Computed values

* monoclinic ZrO2 (space group P21/c), Cl on O's site next to Y on Zr's site, charge -1, spin 1/2, on the O site with 3 Zr at a mean 2.09 Å, about C1 symmetry, nucleus: Zr with 7 O at 2.00 to 2.34 Å, 3.29 Å from the atom with the most spin: r²SCAN on HSE06 geometries ∫(ρ↑ − ρ↓) dV over the atom's Voronoi cell 0.018 electrons
* gaseous InC6H16NO, the monomer of In2(C2H6NO)2(Et)4 (C2H6NO has SMILES NCC[O-]), from the crystal with space group P21/c, 2 formula units per primitive cell, hypothetical packing copied from the Al analogue: rev-vdW-DF2 dipole moment μ 4.21 D, lowest harmonic vibrational frequency 32 cm⁻¹
* O vacancy in the interface region of SiO2 on relaxed Si0.5Ge0.5(001), 3.1 Å into the amorphous SiO2 from interface 1, at a site bonded to 2 Si: DFT-HSE06 (remark: one site in one model; this method missed its lab check) isotropic hyperfine coupling constant A_iso of the 29Si nucleus with the most spin density, charge state +1 -1220.9 MHz
* reaction Ru(Me-amd)2(CO)2* → Ru(CH3NC(CH3)NCH2)(Me-amd)(CO)2* + H* on Al-terminated RuAl(100) precovered with 4.3 C2H5 per nm², 1.61 nm² cell, Me-amd: N,N'-dimethylacetamidinate: r²SCAN+rVV10//rev-vdW-DF2 (remark: the same calculation in rev-vdW-DF2 missed its lab check on clean surfaces' barriers) activation energy (Ea) relative to the adsorbed reactant state 1.49 eV, ETS relative to the gas-phase reactant 0.35 eV
* reaction SiH2I2* → SiHI2* + H* on Si-terminated IrSi(011) (axes b < a < c) precovered with 4.4 PF3 per nm², 1.57 nm² cell: RPBE//rev-vdW-DF2 (remark: an adsorbed state may be short-lived; the barrier may be too low, as DFT didn't follow the whole path) Ea,rev (from separately adsorbed products) 1.04 eV
* ZnTe (space group #216), zinc-site antimony (SbZn), net spin 1 μB at charge 0 and 0 μB at charge -1: HISS generalised configuration coordinate offset ΔQ between the 0 and -1 charge states 12.10 amu^½ Å, largest single-atom relaxation between charge states 0 and -1 1.25 Å
* second transition state in the aqueous cleavage of the Si-O bond of SiF3-OGa(OH)2(H2O) (a cluster model of a silicate of Ga) by HF, 3 further explicit waters, etchant at 1 mol/L, associative path; at this point: H transfer: B3LYP-D4/C-PCM distance between the central Si and the leaving O 1.675 Å, magnitude of the imaginary vibrational frequency 495 cm⁻¹
* H-passivated InN(000-1), reaction Mg(C5H5)2(g) + H* → MgC5H5* + C5H6(g) (exchange with a surface group; the molecule's C atom bonds to the surface group's H atom, and the rest of the molecule stays on the surface) at a surface N atom, H on three top atoms in four, 1.30 nm² cell: rev-vdW-DF2//r²SCAN+rVV10 (remark: not checked against measurements; a lower path may exist; the saddle may be that of another motion) transition-state energy relative to the adsorbed state 1.27 eV, TS energy vs. separated reactants 0.33 eV, reverse activation barrier measured from the adsorbed final state 0.11 eV, ΔE‡_overall, largest rise from any state to a subsequent one, desorption step included 1.27 eV
* monoclinic HfO2 (space group P21/c), Mg on Hf's site next to Nb on Hf's site, charge -2, spin 1/2, about C1 symmetry, nucleus: Hf with 7 O at 2.05 to 2.25 Å, 3.39 Å from the atom with the most spin: DFT-HSE06 ∫(ρ↑ − ρ↓) dV over the atom's Voronoi cell 0.006 electrons, d-orbital spin population in the atom's PAW sphere 0.006 electrons
* amorphous Ga-Zn oxide (Ga:Zn = 2:1), Zn atom (bonded to 3 O; to 4 O without the defect; 2.48 Å from the defect) at an O vacancy with one H 3.0 Å away (charge -1; as H on metal; the missing O was bonded to 2 Ga and 2 Zn; the metals nearest to the vacant site are Ga at 1.1 Å, Ga at 1.7 Å, Zn at 2.5 Å, Ga at 3.2 Å and Zn at 3.4 Å): DFT-r2SCAN (remark: such values missed their lab check; a learned potential made the glass; metals trap two of the electrons; includes a lasting rearrangement of the glass) C_Q(⁶⁷Zn) 42.8 MHz, quadrupolar asymmetry parameter ηQ 0.43
* amorphous ternary oxide containing indium and zinc in a mole ratio of 5 to 1, O atom (neighbours In at 2.08 Å (which has 5 O), In at 2.12 Å (5 O), In at 2.15 Å (6 O); 3.88 Å from the defect) at an O vacancy (charge 0; the missing O was bonded to 3 In; nearest metals In at 1.6 Å, In at 1.7 Å, In at 2.0 Å and In at 3.8 Å), 1 eV broadening, energy scale calibrated to ZnO's measured peak: r²SCAN with a full core hole (remark: not checked against measurements; a learned potential made the glass) O K-edge absorption intensity at the top of peak 1 of 4 (as a cross section) 0.60 Mb, maximum cross-section σ_max of O K-edge absorption peak 2 of 4 0.83 Mb, O K-edge absorption cross section at the 3rd of 4 peaks 0.76 Mb, O K-edge XAS peak cross-section (peak 4 of 4) 0.46 Mb
* RhAl (space group Pm-3m), P trapped at a vacancy of Rh, P next to 8 Al and 6 Rh, including the vacancy's formation, P taken from P2 gas, removed Rh referred to the pure element: RPBE on rescaled r²SCAN geometries (remark: not checked against measurements) solution energy E_sol excluding zero-point energy 2.68 eV, solution energy E_sol with r²SCAN ZPE 2.70 eV
* zinc-blende InAs (space group F-43m), interstitial Zn, charge +2, no free-carrier scattering, 1e20 defects/cm³: r²SCAN + T-matrix and Boltzmann transport (remark: this method missed its lab check on dopants that give free carriers; the defect's scattering is probably a little low; the host's gap nearly or wholly closes in this functional) mean defect-induced phonon scattering rate at 0.5 THz 0.051 ns⁻¹, mean defect-induced phonon scattering rate at 1 THz 4.5 ns⁻¹, mean defect-induced phonon scattering rate at 1.5 THz 53 ns⁻¹, mean defect-induced phonon scattering rate at 2 THz 36 ns⁻¹
* a-SiO2 with 4.1 F atoms/nm², etch step (*O)SiF3 + CF2(g) → SiF3-CF2-*O (CF2 inserting into the Si-O back bond; once the site has reacted with 2 HF), at a site with one Si that starts bonded to F at 1.56, F at 1.57, F at 1.57 and O at 1.60 Å, whose 1.60 Å bond breaks, 1.45 nm² cell: RPBE//r²SCAN+rVV10 (remark: not checked against measurements; one patch of a glass that a learned potential made; one site of one small amorphous model; the surface is metastable, as it has a lower form) binding energy of the reactant to the surface (negative if bound) 0.14 eV, E_rxn (product minus isolated reactants) 0.42 eV
* cubic CaF2, fluorine-site oxygen (OF), net spin 0 μB at charge +1 and 1 μB at charge 0: DD-r²SCAN (remark: a lower electronic state was found; one vibration describes it poorly; the carrier changes its orbital on the way; from an extrapolated curve; such barriers missed their lab check, and real ones can be far lower) classical barrier for hole capture at charge state 0 (configuration-coordinate diagram) 0.04 eV
* the aqueous oxidation of the Si-H bond of SiF3-H by ClO⁻, 3 further explicit waters, etchant at 1 mol/L, multistep oxidation: r²SCAN-D4/SMD//B3LYP-D4 (remark: this method missed its lab check) free energy of intermediate 1 (adduct) at 25 °C with respect to the separated reactants -26.5 kJ mol⁻¹, Gibbs energy of the Si–O bond-forming transition state (TS2) at 25 °C measured from the reactants at infinite separation -14.3 kJ mol⁻¹, ΔG(IM2) relative to isolated reactants (adduct, T = 25 °C) -13.8 kJ mol⁻¹, Gibbs energy of the third transition state relative to the separated reactants (H-O forms, Si-H breaks and O-Cl breaks, 25 °C) -6.4 kJ/mol, ΔG(separated reactants → product complex) at 25 °C -420.7 kJ mol⁻¹
* 2H-phase MoTe2 (P63/mmc) with 1.56% P-for-Te substitution (dopant concentration 4.1×10²⁰ cm⁻³), bulk layered crystal, periodic array of neutral dopants, at the undoped r2SCAN+rVV10 lattice, site symmetry 3m: r²SCAN+rVV10 (remark: not checked against measurements) mean P nearest-neighbour bond length 2.395 Å, displacement Δr of P relative to the host lattice site 0.45 Å, supercell magnetic moment per dopant atom 0.98 Bohr magnetons, average bond length of the replaced host atom before doping 2.722 Å
* the reaction SiH3N(CH3)2* → SiH2N(CH3)2* + H* on Ni-terminated δ-Ni2Si(100) (axes b < a < c) precovered with 2.9 PF3 per nm², 1.05 nm² cell: rev-vdW-DF2 (remark: this method missed its lab check on clean surfaces' barriers; the layer rearranges into a higher form than its reference, and a lower one may exist) ETS relative to the gas-phase reactant -1.86 eV, coverage-induced shift of the transition-state energy from its clean-surface value, both relative to the gas phase 0.24 eV
* ordered In0.5Ga0.5As, As recoil, CuAu-ordered zinc blende structure, bonded to 2 Ga and 2 In, 144-atom cell at 0 K, kicked along [-1 0.89 0.53], 12° from pointing at a bonded neighbour, on a line that passes 0.5 Å from the Ga atom 2.4 Å ahead: r²SCAN molecular dynamics (remark: not checked against measurements) TDE for any surviving defect 10.4 eV, TDE for Frenkel pair production (PKA or any other atom) 10.4 eV
* clean Co(0001) surface, surface Co atom (bonded to 9 Co, and to O and C of the adsorbate; 0.1 Å above the adsorbate-free surface's top heavy atom) beside the adsorbed product of the step W(CO)5* → W(CO)4* + CO* (earlier: W(CO)6 dissociates at its bond to CO), coverage 1.19 per nm²: r²SCAN+rVV10 (remark: the product may have lower forms) d_min(Co–Co) 2.44 Å, maximum bond distance r_max(Co–Co) 2.50 Å, d(Co–O_ads) 2.13 Å, d(Co–C_ads) 2.41 Å
* BN (space group #216), N recoil, bonded to 4 B, 184-atom cell at 0 K, kicked along [0.32 -0.48 1], 26° from pointing at a bonded neighbour, on a line that passes 0.6 Å from the N atom 4.4 Å ahead, one trajectory after a recoil of 56.3 eV: RPBE on r²SCAN geometries (remark: not checked against measurements) stored energy of the relaxed damage 15.19 eV
* SiHC(CH3)(NCH3)2 adsorbate on Ni(111): rev-vdW-DF2 (remark: this method missed its lab check; some starts fell apart, so it may be short-lived) reaction energy of formation from gaseous CH4, NH3, SiH4 and H2 3.48 eV
* diffusion of the interstitial H along the coincidence interface of NiAl(110) with two sheets of graphene, matched at 9:20 surface cells, rotated by 30°, graphene strained by 0.8% and -1.2%: r²SCAN+rVV10 (remark: the same calculation in r2SCAN missed its lab check; an idealized interface) defect segregation energy, E_seg, from the NiAl bulk to the boundary (negative for attraction) -1.21 eV
* the reaction AlH(CH3)I* → AlHI* + CH3* on Al/Cu-terminated η2-CuAl(001) (axes b < c < a): RPBE//rev-vdW-DF2 (remark: this method puts whole depositions too far uphill) ΔE_rxn (species adsorbed separately) 0.19 eV
* gaseous Hnacnac, name: N,N'-dimethyl-2,4-pentanediimine (enamine): binary-encounter-Bethe (BEB) theory on G0W0 levels//ωB97X-D3(BJ) (remark: not checked against measurements) total electron impact ionisation cross-section at 8 eV 0.197 Å², total electron impact ionisation cross-section at 10 eV 0.860 Å², total electron impact ionisation cross-section at 12 eV 1.86 Å², total electron impact ionisation cross-section at 15 eV 4.06 Å², total electron impact ionisation cross-section at 20 eV 9.38 Å², total electron impact ionisation cross-section at 30 eV 17.1 Å²
* C (space group Fd-3m), Sn on C's site next to a vacancy of C, charge -1, spin 1/2, about C2h symmetry, nucleus: Sn with 6 C at 2.08 to 2.09 Å, part of the defect, 2.09 Å from the atom with the most spin: r²SCAN on HSE06 geometries (remark: the isotropic part lacks core polarization) isotropic ¹¹⁹Sn hyperfine coupling constant A_iso 983 MHz, axial component b of the tin-119 hyperfine tensor (A∥ = A_iso + 2b) -12.9 MHz
* a-InGaZnO (In:Ga:Zn = 1:1:2), O atom (bonded to 1 In, 1 Ga and 1 Zn; 3.52 Å from the defect) at an O vacancy (charge +2; the missing O was bonded to 4 Zn; nearest metals Zn at 2.2 Å, Zn at 2.5 Å, Zn at 2.6 Å, Ga at 3.3 Å and Ga at 3.6 Å): HSE06 on r²SCAN geometries (remark: such values missed their lab check; a learned potential made the glass) ¹⁷O quadrupole coupling C_Q (eQV_zz/h) 4.38 MHz
* surface decomposition of AlCl2F* to AlClF* + Cl* on the Al termination of NiAl(100): r²SCAN+rVV10//rev-vdW-DF2 (remark: this method puts whole depositions too far uphill) ΔE_rxn (species adsorbed separately) -0.03 eV
* a parallel bilayer of WSi2N4 midway between AbBcBbA BcCaCcB and AbBcBbA CaAbAaC stacking, under a vertical pressure of 4 GPa, sites lettered from the bottom, anions in capitals: DFT (LDA) (remark: not checked against measurements) energy (enthalpy) relative to AbBcBbA BcCaCcB stacking 25.88 meV per unit cell, interlayer separation measured between the facing planes of atoms 2.767 Å
* beta-Si3N4, magnesium–titanium complex (MgSi–TiSi), net spin 1 μB at charge -1 and 0 μB at charge -2: DD-r²SCAN (remark: from an extrapolated curve; such barriers missed their lab check, and real ones can be far lower) classical barrier for hole capture at charge state -2 (configuration-coordinate diagram) 0.38 eV
* Fe_5 cluster on the clean ZrN(100) surface, lowest form found, unreacted with the surface: RPBE (remark: the same calculation in r2SCAN+rVV10 missed its lab check; a cluster changed between flat and heaped in this method; its magnetic state differs between methods; the flat form isn't level) binding energy per atom relative to isolated adatoms (positive = bound) 0.77 eV, energy to remove one atom from the cluster as an isolated adatom 1.44 eV, formation energy per atom relative to the bulk metal 1.15 eV, E_bind per atom, free-atom reference (positive = stable) 3.12 eV, E_3 + E_2 − EN (adsorbed clusters, N the total number of atoms) 1.95 eV
* amorphous ternary oxide containing indium and gallium in a mole ratio of 1 to 2, O atom (bonded to 1 In and 2 Ga; 2.96 Å from the defect) at an O vacancy holding one H (charge +1; as H on metal; the missing O was bonded to 1 In and 3 Ga; nearest metals Ga at 1.9 Å, Ga at 1.9 Å, Ga at 2.2 Å, In at 2.3 Å and Ga at 3.4 Å): DFT-r2SCAN (remark: not checked against measurements; a learned potential made the glass; without the cell's charged background, about 0.2 eV higher per unit of positive charge; with the core hole its sign may differ) ΔEB(O 1s, initial state) with respect to the pristine-film O average 0.12 eV, O 1s binding energy shift in the initial-state approximation, relative to the same atom without the defect 0.30 eV